DFT results

| Crystal | Space group | System | Method | Remark | Result |
|---|---|---|---|---|---|
| YBiSe | P4/nmm | - | MACE-MPA-0 (machine-learned potential) | - | volume 27 Å³ per atom |
| niobium vanadium fluoride (NbVF6) | Fm-3m | neutral fluorine interstitial (F_{i}), 32-atom cell | PBEsol | not the ground state | density of states within about 0.4 eV of the Fermi level 0.667 states/eV per atom; spin polarisation near the Fermi level -30.40 %; net spin moment of the cell 9 μB; largest spin moment on one atom 2.047 μB |
| platinum palladium germanide (PtPd2Ge4) | R-3m | - | HSE06 | doubtful: it includes the strain energy of another functional's geometry | formation energy -0.4 eV per atom |
| MgHg2ZnTe4 | R3m | - | PBEsol | - | bulk modulus 42 GPa |
| CaMg2Pd9 intermetallic | P4/mmm | - | SCAN | - | density of states within about 0.4 eV of the Fermi level 0.787 states/eV per atom |
| Ir2CoPt intermetallic | R3m | neutral cobalt-on-platinum antisite (CoPt), 36-atom cell, from the pure elements | MACE-MPA-0 (machine-learned potential) | - | formation energy 0.0 eV |
| As3Ga7Sb4 | Cm | - | r2SCAN | - | lattice constant a 7.280 Å; lattice constant b 4.203 Å; lattice constant c 24.13 Å |
| scandium silver telluride (ScAgTe2) | R3m | (11-20) slab, 8.4 Å film | r2SCAN | - | electron affinity 4.2 eV |
| O8P2W | C2/m | substitutional arsenic on the phosphorus site (AsP) (site 2 of 2), 1 in 8 | r2SCAN | doubtful: it includes the strain energy of another functional's geometry | substitution energy 4.1 eV |
| magnesium beryllium zinc oxide (MgBeZn2O4) | I-42m | (100) slab, 6.6 Å film | HSE06 | - | calculated smallest direct gap 1.901 eV |
| ordered Cd0.125Zn0.875Te | P3m1 | neutral tellurium vacancy (VTe) (site 4 of 8), 48-atom cell | PBEsol | - | calculated widest gap near the Fermi level 1.122 eV; calculated gap between filled and empty levels 1.122 eV |
| CrAl3 intermetallic | P6_3/mmc | (0001) slab, 6.8 Å film | HSE06 | doubtful | work function 4.2 eV |